RPBE on rescaled r2SCAN geometries gives an excess fluorine atom in a-Ru70Ta30 (averaged over structural models, ZPE neglected) (remark: not checked against measurements; an unconverged hop may be higher; for H in metallic glasses such barriers are mostly above the measured ones; a learned potential made the glass) an activation energy for permeation per atom relative to F2 gas of 0.52 eV.
ωB97M-V//ωB97X-D3(BJ) predicts that the reactant complex of the gas-phase ligand exchange ReF6 + Zn(C2H5)2 → Re(C2H5)F5 + Zn(C2H5)F (doublet) (remark: not checked against measurements; strong spin-orbit coupling is left out) has an enthalpy change from the free reactants at 298 K of -10.7 kJ/mol.